PET-OMAD-S (machine-learned potential) predicts that F2 O4 Te1 Zr1 (space group Pmmm) (remark: without LO-TO splitting) has a top optical phonon of 708 cm-1.

LDA predicts that Ag1 Ni1 (space group R-3m) (remark: doubtful) has a net moment of 0.1 μB/atom.

PBE+D3(BJ) gives ReSSe (space group P3m1) a density of 9.256 g/cm³, a mean distance to the nearest neighbour of 2.450 Å, a lattice constant a of 3.141 Å, a lattice constant c of 24.97 Å and a mean distance from the Re site to its 6 nearest neighbours of 2.469 Å.

revTPSS gives N4 Sc1 Ti3 (space group Pm-3m) a density of states within about 0.2 eV of the Fermi level of 0.379 states/eV per atom.

PBE+U gives Eu1 Ir1 P1 (space group P2_13) a volume of 21 Å³/atom.

PBEsol predicts that Co1 Ni1 Si4 (space group P4/mmm) (+1% (001) biaxial strain) has a lattice constant a of 3.806 Å, a lattice constant c of 5.282 Å, a density of 4.992 g/cm³, a mean distance to the nearest neighbour of 2.309 Å, a shortest distance from Co to its first shell of neighbours of 2.305 Å and a longest distance from Co to its first shell of neighbours of 2.305 Å.

PBE+U gives O4 Ti1 V1 (space group Pmn2_1) (+1.5% (001) biaxial strain) a net moment of 0.2 μB/atom.

RPBE predicts that Ba1 Hf2 O6 Sr1 (space group P4/mmm) (+2% uniaxial strain parallel to [110]) has a computed smallest direct gap of 3.834 eV.

PBE predicts that Ca1 O6 Pb1 Ti2 (space group P4mm) has a volume of 13 Å³/atom.

SevenNet-0 (machine-learned potential) predicts that Cl1 F3 Pb2 (space group R3m) has an energy of formation of -2.1 eV/atom.

PBE0 gives Ba1 Mn2 O6 Sr1 (space group P-6m2) (+2.4% uniaxial strain parallel to [1-100]) (remark: not the ground state) a largest spin moment on one atom of 2.930 μB.

PBEsol gives Ag1 Au4 In2 Sn1 (space group Pmm2) (-2.25% [100] uniaxial strain, lateral dimensions fixed) a density of states within about 0.2 eV of the Fermi level of 0.319 states/eV per atom, an energy relative to the unstrained cell of 3.225 meV/atom and a uniaxial stress, positive in tension of -2.327 GPa.